DFT results

compound & system & functional & remark & result \\
\hline
methyl-terminated amorphous SiO$_2$ with residual OH (2.8 Si-CH$_3$ and 1.4 OH per nm²), a model of SiOCH & MoO2Cl2 adsorbed on a full inhibitor layer of acetylacetone (enol) (bound by Hacac + OH* → C5H7O2* + H2O; 0.7 per nm²), surface cell area 1.45 nm² & r2SCAN+rVV10 & one patch of a glass that a learned potential made; the slab may have a lower form & shortest distance from the molecule's Mo to the surface's H 3.11 Å; h(Mo) of the precursor above the uppermost heavy atom of the unperturbed layer -0.2 Å; Bader charge of the adsorbate 0.00 e \\
amorphous Si$_3$N$_4$ surface with 4.3 NH$_2$ nm⁻² and 4.3 NH nm⁻² & Mo(C6H6)2 adsorbed, surface cell area 1.16 nm² & r2SCAN+rVV10 & one patch of a glass that a learned potential made; the slab has a lower form & shortest distance from the molecule's Mo to the surface's H 2.92 Å; Bader charge of the adsorbate 0.01 e \\
amorphous Ta2O5 with 4.7 OH per nm² & bis(ethylbenzene)molybdenum adsorbed, 1.27 nm² cell & r2SCAN+rVV10 & crowded by its periodic images; one patch of a glass that a learned potential made; the slab has a lower form & shortest distance from the molecule's Mo to the surface's H 2.64 Å; Bader charge of the adsorbate 0.11 e \\
Si(110), with one H on each top Si atom & MoO2Cl2 adsorbed, 1.25 nm² cell & r2SCAN+rVV10 & - & shortest distance from the molecule's Mo to the surface's H 2.87 Å \\